First-principles data

aqueous SiH2(GeH3)-GeH3 + F⁻ reaction (Si–Ge cleavage, SiGe cluster model), 1 additional explicit water molecule(s), etchant 1 mol/L, associative pathway by ωB97M-V/SMD//B3LYP-D4 (remark: this method missed its lab check; the change with temperature is unreliable; with so few waters the barrier may be far off; ωB97M-V's barriers for Ge and SiGe are far above those from measured etch rates) => Gibbs energy barrier at 80 °C (largest rise from the reactants or any minimum reached first) 47.4 kJ/mol, log10 of the Eyring rate per bond in s⁻¹ (80 °C, 1 mol/L of etchant) 5.9
aqueous Hf(OH)3-OHf(OH)3 + H3PO4 reaction (Hf–O cleavage, HfO2 cluster model), 1 further explicit water, etchant at 1 M, pathway in which the metal is attacked first by the new group by ωB97M-V/SMD//B3LYP-D4 (remark: this method missed its lab check; the change with temperature is unreliable; the metal has fewer neighbors than in many solids, so may react far more easily than its film; the metal may hold too few waters; ωB97M-V's barriers on metals are below measured ones; forms with a further bridge, which can be much lower, were left out) => Gibbs energy barrier at 80 °C (largest rise from the reactants or any minimum reached first, even off the path) 62.2 kJ/mol, log10 of the Eyring rate per bond in s⁻¹ (80 °C, 1 mol/L of etchant) 3.7, Gibbs energy barrier at 160 °C (largest rise from the reactants or any minimum reached first, even off the path) 66.0 kJ/mol, log10 of the Eyring rate per bond in s⁻¹ (160 °C, 1 mol/L of etchant) 5.0